{"compound": "monoclinic MoS₃Ti (1 0 1̄) surface", "space_group": "P2₁/m", "method": "r²SCAN", "surface energy per unit area [J/m2]": 0.23}
{"compound": "orthorhombic La₆Si₂Zn (1 1 0) surface", "space_group": "Immm", "method": "r²SCAN", "surface energy per unit area [J/m2]": 0.81}
{"compound": "orthorhombic LiORb (1 0 3) surface", "space_group": "Pnma", "method": "r2SCAN+rVV10", "surface energy per unit area [J/m2]": 0.46}
{"compound": "mullite-type Al₄Bi₂O₉ (0 1 0) surface", "method": "r²SCAN", "surface energy per unit area [J/m2]": 0.86}
{"compound": "CrP2O7", "space_group": "P21", "system": "(011) surface", "method": "r²SCAN", "remark": "may be polar", "surface energy per unit area [J/m2]": 0.72}
{"compound": "Cr3Si-type PtTi₃ (1 1 1) surface", "method": "r²SCAN", "surface energy per unit area [J/m2]": 2.19}
{"compound": "monoclinic Cl₆Sr₂V (1 0 0) surface", "space_group": "P2₁/c", "method": "r²SCAN", "surface energy per unit area [J/m2]": 0.29}
{"compound": "Ti5Os", "space_group": "C2/m", "system": "(010) surface", "method": "r²SCAN", "surface energy per unit area [J/m2]": 2.22}
{"compound": "stannite Ag₂CdGeSe₄ (0 0 1) surface", "method": "r²SCAN", "surface energy per unit area [J/m2]": 0.23}
{"compound": "Sr3Al3TaSi2O14", "space_group": "P321", "system": "(11-21) surface", "method": "r²SCAN", "surface energy per unit area [J/m2]": 1.29}
{"compound": "BaPdGa6", "space_group": "P4/mmm", "system": "(101) surface", "method": "r²SCAN", "surface energy per unit area [J/m2]": 0.90}
{"compound": "tetragonal Cu₄LaY₅ (1 0 5) surface", "space_group": "P4/mmm", "method": "r²SCAN", "surface energy per unit area [J/m2]": 1.13}